DFT results

1. interfacial O-vacancy–NH complex at the monoclinic HfO2(001)/amorphous SiO2 interface, 0.2 Å into the monoclinic HfO2 from interface 1: r2SCAN (remark: one site in one model; a metastable level in HSE06; the same calculation in HSE06 missed its lab check) thermodynamic transition level ε(+1/0) referenced to the valence band maximum of monoclinic HfO2 0.11 eV